Simulation summary

According to OFR2, CsRbSeF6 (space group P3m1) has a volume of 17.3 Å³/atom.

At the MACE-MPA-0 (machine-learned potential) level, HfTaW2Si2 (space group Fmm2) shows a volume of 15.6 Å³/atom.

At the r²SCAN+D3(BJ)-ATM level, CsTlO2 (space group R-3m) (-2.25% (0001) biaxial strain) shows a volume of 17.6 Å³/atom.

According to HSE, ZrTaCoSi2 (space group F222) (remark: doubtful) has a volume of 16.0 Å³/atom.